Relaxed structures from a DFT study of one impact of a neutral 25 eV Ar atom on bare Si0.5Ge0.5(100), with buckled dimers (p(2×2)); incident along the normal, on a line that passes 0.80 Å from Ge at the top and 1.81 Å from Ge 1.5 Å below the top

They can include metastable forms, forms that only their symmetry keeps from distorting, and reference structures, such as a clean host or a free molecule. Many lattices were held, and may come from another functional. Learned potentials proposed many of the starting structures, and made any amorphous part.

A slab after an impact (56 Ge, 32 H and 56 Si atoms), relaxed in r2SCAN with the first 64 atoms held:
144
Lattice="11.0667 11.0667 0 -11.0667 11.0667 0 0 0 23.5" pbc="T T F"
H -0.809 1.954 2.036
H 0.807 3.582 2.037
H -3.584 4.721 2.046
H 1.93 4.685 2.029
H -1.934 6.326 2.044
H 3.584 6.371 2
H -6.343 7.488 2.036
H -0.83 7.505 2.044
H 4.724 7.489 2.036
H -4.725 9.119 2.042
H 0.831 9.102 2.049
H 6.342 9.119 2.042
H -9.139 10.234 2.016
H -3.599 10.225 2.018
H 1.928 10.234 2.016
H 7.467 10.225 2.018
H -7.469 11.909 2.015
H -1.946 11.907 2.006
H 3.598 11.909 2.015
H 9.121 11.907 2.006
H -6.363 12.983 2.021
H -0.809 13.021 2.036
H 4.704 12.983 2.021
H 0.807 14.649 2.037
H -4.695 14.666 2.016
H 6.372 14.666 2.016
H -3.584 15.788 2.046
H 1.93 15.752 2.029
H -1.934 17.393 2.044
H 3.584 17.437 2
H -0.83 18.571 2.044
H 0.831 20.168 2.049
Si 0 2.767 2.959
Si -2.767 5.533 2.959
Ge 2.767 5.533 2.959
Si -5.533 8.3 2.959
Si 0 8.3 2.959
Si 5.533 8.3 2.959
Ge -8.3 11.067 2.959
Ge -2.767 11.067 2.959
Ge 2.767 11.067 2.959
Ge 8.3 11.067 2.959
Ge -5.533 13.833 2.959
Si 0 13.833 2.959
Ge 5.533 13.833 2.959
Si -2.767 16.6 2.959
Ge 2.767 16.6 2.959
Si 0 19.367 2.959
Si 1.383 1.383 4.343
Ge -1.383 4.15 4.343
Si 4.15 4.15 4.343
Si -4.15 6.917 4.343
Si 1.383 6.917 4.343
Si 6.917 6.917 4.343
Ge -6.917 9.683 4.343
Ge -1.383 9.683 4.343
Ge 4.15 9.683 4.343
Ge 9.683 9.683 4.343
Ge -4.15 12.45 4.343
Si 1.383 12.45 4.343
Ge 6.917 12.45 4.343
Ge -1.383 15.217 4.343
Si 4.15 15.217 4.343
Si 1.383 17.983 4.343
Si 2.709 2.82 5.674
Si 0.042 5.542 5.707
Si -2.827 8.334 5.694
Ge 2.775 8.254 5.732
Si 8.272 8.295 5.667
Si -5.554 11.092 5.741
Ge -0.006 11.111 5.739
Si 5.545 11.085 5.699
Si 2.703 13.902 5.666
Ge -5.505 16.553 5.699
Si 0.018 16.594 5.706
Ge 0.009 0.026 5.771
Ge -2.707 2.711 5.797
Ge -2.728 13.793 5.795
Ge 5.562 16.57 5.759
Ge 2.769 19.323 5.752
Ge -1.384 6.976 7.002
Si 1.447 9.744 6.99
Ge 4.176 12.571 6.973
Ge -1.467 17.926 7.02
Si 1.333 4.134 7.12
Si -4.042 4.152 7.1
Si -9.656 9.672 7.058
Ge 6.941 9.706 7.076
Ge -6.985 12.509 7.052
Si -4.133 15.187 7.081
Si 1.326 15.214 7.121
Ge 4.182 6.853 7.176
Ge -4.215 9.681 7.168
Si -1.35 12.429 7.218
Si -1.336 1.367 7.257
Ge 4.163 17.949 7.251
Si 2.764 11.166 8.254
Ge 0 19.325 8.343
Si -2.72 5.585 8.408
Ge 0.065 8.429 8.411
Si -8.316 11.045 8.411
Si 5.629 8.27 8.455
Ge 5.658 13.826 8.516
Ge -5.56 13.936 8.53
Si -2.874 16.588 8.468
Si 0.049 2.75 8.587
Ge 2.771 5.407 8.587
Ge 8.339 11.024 8.649
Ge -2.771 11.073 8.64
Si -0.016 13.843 8.557
Ge 2.717 16.492 8.645
Si -5.548 8.299 8.662
Si 4.064 9.66 9.48
Si -4.145 6.775 9.841
Si 1.417 12.353 9.752
Ge -1.545 4.028 9.938
Ge 1.304 6.874 9.89
Si 6.987 6.986 9.903
Si -7.001 9.749 9.891
Si -9.483 12.525 9.909
Ge -1.581 15.137 9.931
Si -1.287 20.62 9.889
Si -1.569 9.453 9.99
Ge 1.365 18.068 9.977
Ge 6.83 12.357 10.098
Ge -3.996 12.704 10.072
Ge 3.95 14.895 10.109
Ge 4.271 4.303 10.171
Si 0.479 10.359 10.449
Si -0.832 6.147 10.639
Si -10.3 10.461 10.58
Si -6.199 11.906 10.627
Si 6.079 15.747 10.563
Si -0.835 17.319 10.664
Si 4.818 11.293 11.018
Ge 2.247 8.81 11.066
Ge -2.352 19.023 11.425
Ge -2.497 7.725 11.461
Ge -8.712 8.852 11.506
Ge -7.83 13.449 11.52
Ge 5.457 6.175 11.641
Ge 3.011 13.029 11.571
Ge 7.744 14.23 11.551
Si 4.51 8.993 11.783
